Simulation summary

crystal & symmetry & theory & magnetic moment per atom [μB/atom] \\
\hline
monoclinic YTe$_2$ & C2/m & r²SCAN & 0.0 \\